First-principles data

Q: What does r2SCAN shifted to the HSE06 gap+SOC give for At2Br [C2]?
A: The calculated onset above band gap is 0.06 eV, the onset of direct absorption at 10 per μm is 1.44 eV and the efficiency of an ideal solar cell 0.5 μm thick by direct absorption is 30.5 %.

Task: estimate the DFT (r2SCAN) result for CaMn4Sb12 [Im-3].
Answer: net magnetic moment 0.0 μB/atom